r²SCAN molecular dynamics predicts that the recoil ejection of HfCl2 from the surface of rearranged form of bare monoclinic HfO2(001), then modified (added HCl: 5.7 per nm²) (kick along the outward normal to the group HfCl2 as a whole with ligands that it shared with its neighbours, which has 5 Hf-O and 1 Cl-Hf bonds to the surface and whose Hf lies 2.20 Å below the highest atom, 1.06 nm² cell at 0 K) (remark: not checked against measurements; may be off, as the trajectory didn't conserve energy well; it passes close to another atom; the threshold for a recoil of one of its atoms alone could be quite different) has a threshold recoil energy (at which the Hf leaves as HfCl2(OH)2) of 10.5 eV.

r²SCAN molecular dynamics predicts that the recoil ejection of N from the surface of clean Mo(110) surface after addition of 14.3 N/nm² (kick along the outward normal to the N atom, which has 2 N-Mo bonds to the surface and is outermost, 0.84 nm² cell at 0 K) (remark: this method missed its lab check on differences between elements' cohesive energies; a weaker kick sends it skimming sideways, and might free it in the end) has a threshold recoil energy of 7.94 eV and a ratio of the threshold recoil energy to the frozen-atom removal energy of 1.16.

r²SCAN molecular dynamics predicts that the recoil ejection of In from the surface of bare (110)-oriented InP surface (kick along the outward normal to the In atom, which has 3 In-P bonds to the surface and lies 0.64 Å below the highest atom, 1.47 nm² cell at 0 K) (remark: not checked against measurements) has a threshold recoil energy of 6.61 eV and a ratio of the threshold recoil energy to the frozen-atom removal energy of 1.11.

r²SCAN molecular dynamics predicts that the recoil ejection of TiCl from the surface of TiN(100), initially bare, with N swapped for 3 Cl at 1.4 nm⁻² (kick along the outward normal to the group TiCl as a whole with ligands that it shared with its neighbours, which has 4 Ti-N and 3 Cl-Ti bonds to the surface and whose Ti lies 2.53 Å below the highest atom, 0.71 nm² cell at 0 K) (remark: not checked against measurements; it passes close to another atom; the threshold for a recoil of one of its atoms alone could be quite different) has a threshold recoil energy (at which the Ti leaves as TiCl3) of 9.51 eV.

r²SCAN molecular dynamics predicts that the recoil ejection of MgF3 from the surface of fluorinated MgO(111), with 13.1 bridging F per nm² (kick along the outward normal to the group MgF3 as a whole with ligands that it shared with its neighbours, which has 3 Mg-O and 6 F-Mg bonds to the surface and whose Mg lies 0.96 Å below the highest atom, 0.91 nm² cell at 0 K) (remark: not checked against measurements; it probably comes clear as an ion, and the cost of making it neutral is counted; the threshold for a recoil of one of its atoms alone could be quite different) has a threshold recoil energy of 18.1 eV and a ratio of the threshold recoil energy to the frozen-atom removal energy of 1.20.

r²SCAN molecular dynamics gives the recoil ejection of SiBr from the surface of initially bare Si(100), with buckled dimers (p(2×2)), then modified (added Br: 3.4 per nm²) (kick along the outward normal to the group SiBr as a whole, which has 3 Si-Si bonds to the surface and whose Si lies 2.08 Å below the highest atom, 1.18 nm² cell at 0 K) (remark: this method missed its lab check on differences between elements' cohesive energies; a weaker kick already tears the group apart; the threshold for a recoil of one of its atoms alone could be quite different) a threshold recoil energy of 16.8 eV and a ratio of the threshold recoil energy to the frozen-atom removal energy of 2.74.

r²SCAN molecular dynamics predicts that the recoil ejection of B from the surface of isolated h-BN monolayer (kick along the outward normal to the B atom, which has 3 B-N bonds to the surface and is outermost, 4.06 nm² cell at 0 K) has a threshold recoil energy of 19.7 eV and a ratio of the threshold recoil energy to the frozen-atom removal energy of 1.17.

r²SCAN molecular dynamics predicts that the recoil ejection of H from the surface of rearranged form of amorphous SiO2 with OH, then modified (added HCl: 0.7 per nm²) (kick along the outward normal to the H atom and not to its ligands, which has 1 H-Cl bond to the surface or its ligands and lies 0.71 Å below the highest atom, 1.45 nm² cell at 0 K) (remark: not checked against measurements; a learned potential made the glass) has a threshold recoil energy of 5.93 eV and a ratio of the threshold recoil energy to the frozen-atom removal energy of 1.26.

r²SCAN molecular dynamics predicts that the recoil ejection of AlCl from the surface of clean Al(100) surface after addition of 3.1 Cl/nm² (kick along the outward normal to the group fragment of 1 Al and 1 Cl as a whole, which has 1 Al-Al and 2 Al-Cl bonds to the surface and whose Al lies 1.87 Å below the highest atom, 1.27 nm² cell at 0 K) (remark: this method missed its lab check on differences between elements' cohesive energies; the threshold for a recoil of one of its atoms alone could be quite different) has a threshold recoil energy of 4.88 eV and a ratio of the threshold recoil energy to the frozen-atom removal energy of 1.62.

r²SCAN molecular dynamics predicts that the recoil ejection of Ga from the surface of GaAs(100)-(2×2), ending in As-S pairs (kick along the outward normal to the Ga atom, which has 3 Ga-As and 1 Ga-S bonds to the surface and lies 1.50 Å below the highest atom, 1.28 nm² cell at 0 K) (remark: not checked against measurements; it probably has to squeeze past another atom; a weaker kick sends it skimming sideways, and might free it in the end) has a threshold recoil energy of 8.99 eV and a ratio of the threshold recoil energy to the frozen-atom removal energy of 1.39.

r²SCAN molecular dynamics gives the recoil ejection of O from the surface of bare rutile TiO2(110) (kick 50° from the outward normal at a random open azimuth to the O atom, which has 2 O-Ti bonds to the surface and is outermost, 1.15 nm² cell at 0 K) (remark: not checked against measurements) a threshold recoil energy of 10.8 eV and a ratio of the threshold recoil energy to the frozen-atom removal energy of 1.32.

r²SCAN molecular dynamics gives the recoil ejection of F from the surface of initially bare cubic TaN(100), then modified (N replaced by 3 F: 5.2 per nm²) (kick along the outward normal to the F atom, which has 2 F-Ta bonds to the surface and is outermost, 0.77 nm² cell at 0 K) (remark: not checked against measurements; the fragment may still share charge with the slab where its flight was stopped) a threshold recoil energy of 6.14 eV and a ratio of the threshold recoil energy to the frozen-atom removal energy of 1.01.

r²SCAN molecular dynamics predicts that the recoil ejection of F from the surface of clean W(110) surface after addition of 14.2 F/nm² (kick along the outward normal to the F atom, which has 2 F-W bonds to the surface and is outermost, 0.85 nm² cell at 0 K) (remark: this method missed its lab check on differences between elements' cohesive energies) has a threshold recoil energy of 5.42 eV and a ratio of the threshold recoil energy to the frozen-atom removal energy of 1.02.

r²SCAN molecular dynamics predicts that the recoil ejection of Nb from the surface of clean Nb(100) surface (kick along the outward normal to the Nb atom, which has 9 Nb-Nb bonds to the surface and is outermost, 0.87 nm² cell at 0 K) (remark: this method missed its lab check on differences between elements' cohesive energies) has a threshold recoil energy of 7.42 eV and a ratio of the threshold recoil energy to the frozen-atom removal energy of 1.07.